First-principles data

WC predicts that Al4NbHf (F-43m, #216) has a density of states within about 0.2 eV of the Fermi level of 0.406 states/eV per atom.
WC predicts that TaO (R-3m, #166) (cell parameters taken from VO) has a density of states within about 0.2 eV of the Fermi level of 0.338 states/eV per atom and a mean Fermi velocity of 9.710 10⁵ m/s.